Compound  System  Theory  Remark  min E_seg vs. substitutional solute in bulk Al (E_seg < 0: segregation favored) [eV]
Bi solute at the Σ9(221)[1-10] STGB in fcc Al  one segregated atom for every 0.96 nm² of boundary  DFT-r2SCAN  this method missed its lab check  -0.85